DFT results

With PBE, we obtain for cubic Co4AlFe3 [Im-3m, no. 229] a net spin moment of 1.77 μB/atom.

With r2SCAN, we obtain for a (100)-oriented surface of tetragonal Fe6AlAsN2 [I-42m, no. 121] (film 5.2 angstroms in thickness) a net spin moment of 1.41 μB/atom.

With PBE, we obtain for a film with its surfaces parallel to the (101) planes of NiFe (around 8 angstroms thick, outermost iron swapped out for ruthenium) a net spin moment of 1.12 μB/atom.

With r2SCAN, we obtain for the (110) surface of Nb4CrN5 [I4/mmm] (8.6 Å film) (remark: not the ground state) a net spin moment of 0.29 μB/atom.

With PBEsol, we obtain for a (101)-oriented surface of tetragonal Co2B [I4/mcm, no. 140] (film 6.4 angstroms in thickness) a net spin moment of 0.72 μB/atom.

Calculations on a (110)-oriented surface of orthorhombic Fe2PtNi [Pmmm, no. 47] (film 8.5 angstroms in thickness) with WC yield a net spin moment of 1.69 μB/atom.

Calculations on monoclinic Cd3MnZn2O6 [Cm, no. 8] with TPSS yield a net spin moment of 0.40 μB/atom.

Calculations on a (0001)-oriented surface of hcp Ni (film 6.1 angstroms in thickness) with PBE yield a net spin moment of 0.66 μB/atom.

With WC, we obtain for a (111) film of CoSi2 (about 12 Å thick, with W for the outermost Si) a net spin moment of 0.00 μB/atom.

Calculations on a (010)-oriented surface of orthorhombic MnFeCo2 [Immm, no. 71] (film 8.1 angstroms in thickness) with PBE yield a net spin moment of 2.40 μB/atom.

With PBEsol, we obtain for a (110)-oriented surface of B2 HfCo [Pm-3m, no. 221] (film 11.1 angstroms in thickness) (remark: doubtful) a net spin moment of 0.00 μB/atom.

With LDA, we obtain for a film with its surfaces parallel to the (110) planes of MnZnS2 (approximately 7 Å thick, {100} in cubic notation, with magnesium replacing the outermost manganese) a net spin moment of 0.39 μB/atom.

Calculations on DyVO4 [I41/amd] with PBEsol yield a net spin moment of 0.83 μB/atom.

With r2SCAN, we obtain for the (001) surface of MoFe2B4 [Immm] (18.8 Å film) a net spin moment of 0.37 μB/atom.

With PBEsol, we obtain for inverse Heusler Mn2RuSi (remark: doubtful) a net spin moment of 0.50 μB/atom.

Calculations on a (100)-oriented surface of tetragonal TiBrCl [P4/nmm, no. 129] (film 6.6 angstroms in thickness) with LDA yield a net spin moment of 0.67 μB/atom.